DFT results

Compound & Space group & Case & Method & Remark & Result \\
\hline
Zn2SiS2 & P3m1 & - & r2SCAN & - & magnetization M 0.00 μB per atom \\
trigonal ZrSeS & P3m1 & - & r²SCAN+rVV10 & - & E$_{form}$ -1.68 eV per atom \\
orthorhombic Li$_2$Ba$_3$Fe$_4$As$_6$ & Fmmm & double counting: fixed, bands: r2scan, kelvin: 600, wavelength: 5000 & r²SCAN+DMFT at 600 K with no U on the anions and a fixed double counting & - & paramagnetic gap from the DMFT optics calculation 0.0 eV; DMFT-calculated reflectivity R at λ = 5000 nm 71 %; α(5000 nm) from DMFT 15.2 per μm; ratio of DMFT to DFT optical spectral weight up to 0.5 eV 109 %; DMFT solar absorptance of a flat surface 59 %; DMFT luminous transmittance of a 10 nm thick metallic film 47 % \\
powellite (CaMoO$_4$) & - & (112) facet & r2SCAN & - & surface energy per unit area 0.63 J/m^2 \\
rhombohedral TiW$_5$Re$_4$ & R$\bar{3}$m & - & r2SCAN & - & mass per unit volume 18.49 g/cc; energy relative to the most stable decomposition products 23 meV per atom; cohesive energy (E$_{coh}$) 7.61 eV per atom; density of states at the Fermi level 0.53 per eV per atom \\
cubic TiPt$_2$Zn(111) surface & Fm$\bar{3}$m & - & r2SCAN & - & surface energy per unit area 1.60 J/m^2 \\
Rb2CdGeTe4 & I-42m & temperature: 300 & Boltzmann equation in r²SCAN+rVV10 & - & r²SCAN+rVV10 κ$_l$,avg at T = 300 K 0.92 W m-1 K-1; lowest directional κ$_L$ at 300 K (r2SCAN, phonon BTE) 0.70 W m-1 K-1; lattice thermal conductivity anisotropy ratio κ$_{max}$/κ$_{min}$ at 300 K (BTE, r2SCAN) 1.94; mean ratio of phonon line width to phonon frequency at 300 K (DFT-BTE, r2SCAN) 2.73 %; Wigner coherence term as a fraction of the total lattice thermal conductivity at 300 K (r2SCAN, Boltzmann transport) 7.85 % \\
monoclinic CuVF$_5$ & C2/c & - & r2SCAN & - & mass per unit volume 4.02 g/cc; energy relative to the most stable decomposition products 1 meV per atom; cohesive energy (E$_{coh}$) 4.51 eV per atom \\
LiBiS2 & Pnma & (015) surface & r2SCAN & - & surface energy per unit area 0.35 J/m^2 \\
Y2BiO & P4/nmm & - & r2SCAN & - & mass per unit volume 7.48 g/cc; energy relative to the most stable decomposition products 54 meV per atom; cohesive energy (E$_{coh}$) 5.47 eV per atom; density of states at the Fermi level 0.41 per eV per atom \\
orthorhombic LaNi$_5$Ge$_2$ & Immm & - & r2SCAN & - & E$_{form}$ -0.38 eV per atom \\
tetragonal InSnBi$_2$ & P$\bar{4}$m2 & - & optB88-vdW & - & V/N 31.7 A^3/atom \\
Zr3TiN4 & I4/mmm & - & r2SCAN & - & bulk modulus B 266 GPa \\
trigonal AsTe$_2$ & P$\bar{3}$m1 & - & r²SCAN+D4, from the Fermi surface & - & average plasma frequency 9.17 eV \\
trigonal K$_2$SnSbCl & P3m1 & temperature: 300, bands: hse06, carriers: electrons, doping: 19 & AMSET without the carriers' screening of phonons (r²SCAN's bands fitted to HSE06's, with spin-orbit coupling) & - & n-type Seebeck coefficient S (10¹⁹ cm⁻³, 300 K, AMSET) -151 μV/K; maximum n-type power factor at 300 K (AMSET) 16.2 μW/(cm K²); maximum n-type power factor along the best axis at 300 K (AMSET) 24.0 μW/(cm K²); ratio of the maximum n-type power factor along the best axis to the worst-axis power factor at the same carrier concentration (AMSET, 300 K) 25.9; maximum figure of merit zT under electron doping at 300 K using an assumed lattice thermal conductivity 0.24 \\
monoclinic Te$_7$S$_2$ & C2 & - & r²SCAN+rVV10 & - & bulk modulus B 23 GPa \\
monoclinic La$_2$RuIrB$_2$ & P2$_1$ & - & r2SCAN & - & intrinsic resistivity at 300 K 116.0 uOhm cm \\
trigonal BSe & P$\bar{3}$m1 & carriers: electrons & a thermal average over PBEsol's bands (fitted to HSE06's) & - & m*$_{cond}$ (electrons, HSE06 bands) 0.362 mₑ \\
orthorhombic Tl$_2$BaSnTe$_4$ & Ama2 & - & r²SCAN+rVV10 & - & mass per unit volume 6.90 g/cc; energy relative to the most stable decomposition products -6 meV per atom; cohesive energy (E$_{coh}$) 3.32 eV per atom \\
hexagonal Zr$_4$P$_3$Te & P$\bar{6}$m2 & - & r2SCAN & - & magnetization M 0.00 μB per atom \\
tetragonal K$_2$Nb$_2$O$_5$ & P4/mmm & - & r2SCAN & the magnetic order is undecided & magnetization M 0.20 μB per atom \\
Bi2Ge4Se7 & Cm & - & r²SCAN+D4 & - & E$_{form}$ -0.28 eV per atom \\
Ti3P-type Nb$_3$Si & P4$_2$/n & - & r2SCAN & - & bulk modulus B 190 GPa \\
orthorhombic NbWC$_2$ & Pmm2 & - & r2SCAN & - & mass per unit volume 11.37 g/cc; cohesive energy (E$_{coh}$) 7.57 eV per atom; density of states at the Fermi level 0.527 per eV per atom \\
cubic Sr$_3$LuBi$_3$ & P2$_1$3 & - & r²SCAN+rVV10 & - & mass per unit volume 7.39 g/cc; energy relative to the most stable decomposition products 7 meV per atom; cohesive energy (E$_{coh}$) 3.63 eV per atom \\
YCoWO6 & Pna21 & - & r²SCAN+rVV10 & - & V/N 10.9 A^3/atom \\
tetragonal La$_2$Y & I4/mmm & - & PBEsol & - & V/N 33.3 A^3/atom \\
eulytite (Bi$_4$Si$_3$O$_{12}$) & - & - & r2SCAN & - & shear elastic modulus 56 GPa; elastic modulus (E) 130 GPa \\
cubic SnSi & F$\bar{4}$3m & - & r2SCAN & - & magnetization M 0.00 μB per atom \\
orthorhombic Ba$_9$Pb$_{16}$Zr$_6$Ti$_2$O$_{25}$Se$_2$S$_{14}$ & Fmm2 & - & r2SCAN & - & V/N 20.1 A^3/atom \\
hexagonal CaAlO(BO$_3$) & P6$_3$ & - & r2SCAN & - & optical dielectric constant 2.25; frequency of the lowest-lying optic mode at the zone centre -76 cm⁻¹; maximum phonon frequency ω$_{max}$ at Γ (with NAC) 1425 cm⁻¹ \\
tetragonal LiSr$_4$ & I4/mmm & - & r2SCAN & - & intrinsic resistivity at 300 K 23.6 uOhm cm \\